Simulation summary

SrBiCoSbO6 [P21] was studied in r²SCAN+U, where its density equals 7.38 g/cm³ and its energy above competing phases equals 22 meV/atom.